DFT results

compound & functional & remark & thermochemical threshold energy at 0 K [eV] \\
\hline
gas-phase dissociative ionization e⁻ + BMe(NMe3) → BMe⁺ + NMe3 + 2 e⁻ & PBE0-D3(BJ)//ωB97X-D3(BJ) & not checked against measurements & 9.16 \\
gas-phase CO⁺ formation via e⁻ + GaH3(CO) → GaH3 + CO⁺ + 2e⁻ & r²SCAN-D4//ωB97X-D3(BJ) & not checked against measurements & 14.25 \\
electron-impact ion-pair formation from gas-phase Mo(CO)(NH3) producing Mo(NH3)⁻ and CO⁺ & ωB97M-V//ωB97X-D3(BJ) & not checked against measurements & 15.08 \\
dissociative electron attachment to gas-phase TaO2F yielding TaOF⁻ + O & CCSD(T)//ωB97X-D3(BJ) & not checked against measurements & 5.07 \\
F⁻ production by DEA to gas-phase BiF2 with BiF as the neutral fragment & ωB97M-V//ωB97X-D3(BJ) & not checked against measurements & 0.47 \\
process RuBr(g) + e⁻ → Ru(g) + Br⁺(g) + 2e⁻ & CCSD(T)//ωB97X-D3(BJ) & not checked against measurements; an atom's spin-orbit lowering may be too small & 14.85 \\
dissociative electron attachment to gas-phase SiH3F yielding SiH3⁻ + F & PBE0-D3(BJ)//ωB97X-D3(BJ) & not checked against measurements & 4.86 \\
Br⁻ production by DEA to gas-phase ZrCl2Br2 with ZrCl2Br as the neutral fragment & r²SCAN-D4//ωB97X-D3(BJ) & not checked against measurements & 0.96 \\